First-principles data

zirconium disulfide(100) (space group P21/m, no. 11), 4.8 Å film by r²SCAN → electron affinity 4.97 eV
Ru2RhCoAl4 (space group R3m), (11-20) surface, 6.2 Å film by WC → density of states within about 0.2 eV of the Fermi level 0.864 states/eV per atom
AlGe2La2 (space group P4/mbm, no. 127), neutral vacancy on the Ge sublattice, 30-atom cell, from the pure elements by GGA-PBEsol → formation energy 1.89 eV
Ni2Pt2W (space group C2/m, no. 12), neutral H interstitial, 30-atom cell by BEEF-vdW → density of states within about 0.4 eV of the Fermi level 0.789 states/eV per atom
GeSe3Ti (space group R-3, no. 148), atomically thin sheet, 1 layer by r2SCAN+rVV10 → magnetic moment 0.06 μB/atom
CuPt2(001) (space group Pnma, no. 62), 8.1 Å film by HISS+SOC → work function 5.26 eV
zircon-type scandium vanadate(110), 9.6 Å film by HSE → ionization potential 8.80 eV
molybdenum borocarbide (space group Cmcm, no. 63), Si substituting for C, 1 in 8 by GGA-PBEsol → density of states within about 0.4 eV of the Fermi level 0.393 states/eV per atom